Calculated properties

formula	symmetry	theory	remark	enthalpy of mixing ΔH_mix from the P4/mmm end members ScHfCu₂ and ScHfAg₂ [meV/atom]
tetragonal Sc₂Hf₂CuAg₃	I4mm	revPBE	doubtful: it includes the strain energy of another functional's geometry	13.64